- TS3 for In–Sb cleavage by HBr in the InSb cluster model InCl2(H2O)-SbH2 in aqueous solution, 3 further explicit waters, etchant at 1 mol/L, its parts already together, a path on which the metal first binds the new group; at this point: In-Sb breaks: B3LYP-D4/C-PCM In(central)–Sb(leaving) bond length 3.675 Å, imag. freq. (abs. value) 48 cm-1
- TS3 for In–Sb cleavage by H3PO4 in the InSb cluster model InCl2(H2O)-SbH2 in aqueous solution, 3 further explicit waters, etchant at 1 mol/L, a path on which the metal first binds the new group; at this point: In-Sb breaks: B3LYP-D4/C-PCM In(central)–Sb(leaving) bond length 3.941 Å, imag. freq. (abs. value) 58 cm-1
- first transition state in the aqueous cleavage of the In-Sb bond of InCl2(H2O)-SbH2 (a cluster model of InSb) by acid hydrolysis with H3O⁺, 3 further explicit waters, etchant at 1 mol/L, hydrolysis; at this point: 2 H transfers: B3LYP-D4/C-PCM In(central)–Sb(leaving) bond length 2.767 Å, imag. freq. (abs. value) 480 cm-1